Computed values

PBEsol predicts that a neutral vacancy on the carbon sublattice (V_C) in Zr₄CuC₂N (space group No. 166) (pure-element reservoirs, 32-atom supercell) (remark: doubtful: the cells may differ in a second way, such as a distortion that only some of them made, so their differences needn't come from the stated change) has a defect formation energy of 2.04 eV. r2SCAN predicts that a neutral Y-on-In antisite in Y2ScInO (space group P4/mmm) (30-atom cell, from the pure elements) has a defect formation energy of 2.96 eV. PBEsol gives a neutral scandium-on-yttrium antisite (Sc_Y) (site 3 of 3) in yttrium scandium gallium nitride (Y₃Sc₂GaN₆) (space group No. 8) (pure-element reservoirs, 36-atom supercell) a defect formation energy of -0.35 eV. HSE06+D3(BJ) predicts that a neutral vacancy on the selenium sublattice (V_Se) (next to 3 Mo) in NbMo₃S₄Se₄ (space group No. 187) (pure-element reservoirs, 36-atom supercell) (remark: doubtful: it includes the strain energy of another functional's geometry) has a defect formation energy of 3.77 eV.